Simulation summary

Formula & Symmetry & System & Functional & Remark & Result \\
\hline
IrCo & #141 & - & HSE06 & - & DOS near E$_F$ (about ±0.2 eV) 0.532 states/eV per atom; spin polarisation near the Fermi level -7.48 %; maximum local spin moment 2.031 μ_B \\
HfZrW$_2$C$_4$ & #12 & - & HSE06 & - & DOS near E$_F$ (about ±0.2 eV) 0.230 states/eV per atom \\
LaYP$_2$ & #166 & - & vdW-DF-C09 & - & DOS near E$_F$ (about ±0.2 eV) 0.113 states/eV per atom \\
TaNbGe & Pnma & (001) surface, 12.7 Å film & r²SCAN+SOC & - & DOS near E$_F$ (about ±0.2 eV) 0.532 states/eV per atom \\
V$_5$Ir$_4$Pt & #123 & (101) face, thickness t = 10.7 Å & r²SCAN & - & DOS near E$_F$ (about ±0.2 eV) 0.875 states/eV per atom \\
MgLaPdSi$_2$ & #119 & (100) face, thickness t = 6.3 Å & GGA-PBEsol & - & DOS near E$_F$ (about ±0.2 eV) 0.702 states/eV per atom \\
CrGeO4 & I41md & (110) surface, 8.8 Å film & GGA-PBEsol & - & DOS near E$_F$ (about ±0.2 eV) 0.312 states/eV per atom; spin polarisation near the Fermi level 100 %; maximum local spin moment 1.985 μ_B \\
Sc$_2$Se & #194 & (10$\bar{1}$0) face, thickness t = 9.2 Å & r²SCAN & - & DOS near E$_F$ (about ±0.2 eV) 0.858 states/eV per atom \\
AgCuSn & #139 & (100) face, thickness t = 8.2 Å & BEEF-vdW & doubtful: the cells may differ in a second way, such as a distortion that only some of them made, so their differences needn't come from the stated change & DOS near E$_F$ (about ±0.2 eV) 0.381 states/eV per atom \\
Au$_5$Cu$_4$ & #139 & (001) face, thickness t = 7.3 Å & r²SCAN+SOC & doubtful & DOS near E$_F$ (about ±0.2 eV) 0.261 states/eV per atom \\
CaYS$_2$ & - & film, in (110) orientation,, approx. thickness: 11 Å, orientation: {100} (parent cubic basis), substitution: Sr for outermost Ca & GGA-PBEsol & - & DOS near E$_F$ (about ±0.2 eV) 0.292 states/eV per atom \\
Rh$_4$PdAl$_5$ & #123 & (110) face, thickness t = 8.3 Å & GGA-PBEsol & - & DOS near E$_F$ (about ±0.2 eV) 0.472 states/eV per atom \\